First-principles data

Sr2Au3ZnGe4 (P-4m2) by DFT (r2SCAN) => mean Bader charge (Sr) 1.44 e, mean Bader charge (Au) -0.93 e, mean Bader charge (Zn) 0.21 e, mean Bader charge (Ge) -0.07 e
RhSi2O(PO4)3 (P321) by DFT (r2SCAN) => mean Bader charge (Rh) 1.56 e, mean Bader charge (Si) 3.38 e, mean Bader charge (P) 3.90 e, mean Bader charge (O) -1.54 e
NiTa4S8 (P6_3/mmc) by DFT (r2SCAN) => mean Bader charge (Ni) 0.81 e, mean Bader charge (Ta) 1.74 e, mean Bader charge (S) -0.97 e
Er6Ni2Sn (Immm) by DFT (r2SCAN) => mean Bader charge (Er) 1.00 e, mean Bader charge (Ni) -1.93 e, mean Bader charge (Sn) -2.14 e
Bi2AlCrO6 (R3) by r2SCAN+U => mean Bader charge (Bi) 1.95 e, mean Bader charge (Al) 2.59 e, mean Bader charge (Cr) 1.88 e, mean Bader charge (O) -1.40 e
LaCeVN4 (Cmcm) by DFT (r2SCAN) => mean Bader charge (La) 1.94 e, mean Bader charge (Ce) 2.03 e, mean Bader charge (V) 1.99 e, mean Bader charge (N) -1.49 e
Ba3PdIn (C2/m) by DFT (r2SCAN) => mean Bader charge (Ba) 0.97 e, mean Bader charge (Pd) -1.30 e, mean Bader charge (In) -1.52 e
Mg4Pt2InGe (P-6m2) by DFT (r2SCAN) => mean Bader charge (Mg) 1.55 e, mean Bader charge (Pt) -2.91 e, mean Bader charge (In) 0.00 e, mean Bader charge (Ge) -0.38 e